Computed values

[DFT (r2SCAN)] B1 NaH, (210) surface, top layer NaH, then NaH, from the bulk band edges: electron affinity = 0.23 eV
[hybrid DFT (HSE06)] MgHgSeS (#160), (11-20) surface, top layer MgHgSeS, then MgHgSeS, from the bulk band edges: electron affinity = 4.50 eV
[hybrid DFT (HSE06)] CuWO4 (P-1), (001) surface, ending in O over Cu, from the bulk band edges: electron affinity = 3.73 eV
[DFT (r2SCAN)] brownmillerite Sr2In2O5 (Ima2), (110) surface, ending in half a plane of In over O, from the bulk band edges: electron affinity = 2.42 eV